DFT results

When monoclinic Fe4Co3 in Cm is calculated with r2SCAN, the magnetisation μ_0M is 2.43 T and the spin polarization at the Fermi level is -37 %.
When cubic Ra2YbTaO6 in Fm-3m is calculated with r2SCAN, the magnetisation μ_0M is 0.076 T.